Calculated properties

LaAgAsF, film with its surfaces parallel to the (100) planes, thickness ≈ 8 Å, indices referred to the ordered cell, H substituted for the outermost F | WC | calculated band gap: 0.00 eV
SrCuCo2F8 (Cmmm, #65), (010) surface plane, 3.6 Å thin film | r2SCAN | electron affinity (EA): 5.40 eV
RuNi (P3m1, #156), (11-20) surface plane, 3.9 Å thin film | PBEsol | net magnetic moment μ: 0.37 μB/atom
Nb2C (P-3m1, #164), bismuth replacing niobium (BiNb), sublattice concentration 1/18 | BLYP (remark: doubtful: it includes the strain energy of another functional's geometry) | ΔE_sub: 4.45 eV
TaRu2 (I41/amd, #141) | WC | density of states within about 0.4 eV of the Fermi energy: 0.938 states/eV per atom
Mg2Hg2Zn3CdS8 (Pm, #6) | PBE0 (remark: doubtful: it includes the strain energy of another functional's geometry) | mixing energy relative to MgHgZn2S4 and MgHgCd2S4 in the R3m structure: 2.483 meV per atom
SrAg8Ga4 (P-1, #2), copper replacing silver (CuAg) (10-fold site), sublattice concentration 1/16 | r²SCAN+D4 (remark: doubtful: it includes the strain energy of another functional's geometry) | ΔE_sub: 0.12 eV
wurtz-stannite Ag2CdSiS4, arsenic replacing sulfur (AsS) (site 1 of 3), sublattice concentration 1/16 | r2SCAN | a: 7.579 angstrom | b lattice parameter: 7.112 angstrom | unit-cell edge length c: 6.642 angstrom | mean distance between the dopant and the closest atom: 2.314 angstrom | relative variation of the volume per atom: 0.598 %
Sc6In2O (Fm-3m, #225), (111) surface plane, 15.4 Å thin film | r2SCAN | surface energy γ: 1.30 J m⁻²
CaAu2In2, film with its surfaces parallel to the (100) planes, film thickness ~9 Å, plane indexed on the ordered lattice | WC | work function: 3.74 eV
Rb2TeO2F4 (C2/m), (110) surface, 5.2 Å film | HISS (remark: doubtful: it includes the strain energy of another functional's geometry) | surface energy γ: 0.17 J m⁻²
RhSn4 (P4/nbm, #125), (101) surface plane, 8.5 Å thin film | HSE06 | calculated band gap: 0.00 eV
LaH2I (P-3m1, #164), 2D sheet, 2-layer-thick film | HSE06+D3 | electron effective mass: 0.94 m_e
BeZnTe2 (Pna21, #33), (010) surface plane, 12.4 Å thin film | HSE06 | calculated band gap: 2.87 eV
Sc4GaGeC2 (P-6m2, #187) | PBEsol | bulk modulus: 100 GPa
Zr6In4AlGa (I4/mmm, #139) | PBEsol | volume per atom: 20.3 Å³ per atom
CaMgSc2Zn4 (R-3m, #166), (10-10) surface plane, 5.4 Å thin film | r2SCAN | avg. NN distance r_NN: 2.750 angstrom | film thickness measured between the outermost atomic centers: 5.374 angstrom | minimum interatomic distance: 2.563 angstrom
anti-CdCl2-type Cs2O (R-3m, #166) | r2SCAN | a: 4.204 angstrom | unit-cell edge length c: 20.22 angstrom | ρ_calc: 4.536 g/cm³ | avg. NN distance r_NN: 2.861 angstrom | minimum interatomic distance: 2.861 angstrom; vs expt.: a = 4.269 Å (anti-CdCl2 type), density 4.65 g/cm³
KNa2P (Pmmn, #59), (100) surface plane, 14.7 Å thin film | r²SCAN+rVV10 | calculated band gap: 0.48 eV
B2 TiCo (Pm-3m, #221) | r²SCAN+rVV10 | density of states within about 0.4 eV of the Fermi energy: 0.639 states/eV per atom | spin polarization near E_F: 63.96 % | largest on-site spin moment: 1.373 μ_B
SrCa3Cu2Sb2 (P-4m2, #115) | r2SCAN (remark: doubtful: the gap is so narrow that the bands may be inverted) | electron effective mass: 0.16 m_e
Ni5SnSe2 (I4/mmm, #139) | HSEsol | density of states within about 0.2 eV of the Fermi energy: 0.426 states/eV per atom
Co5CuAl6 (Cmmm, #65), (010) surface plane, 6.1 Å thin film | vdW-DF2 | work function: 4.91 eV
YMn2B2 (I4/mmm, No. 139), neutral Mn antisite on the Y site, cell size N_atoms = 25 | PBEsol+DMFT | largest lasting magnetic moment of any d shell in the paramagnetic regime: 4.031 μ_B | largest instantaneous d-shell moment m_inst: 4.121 μ_B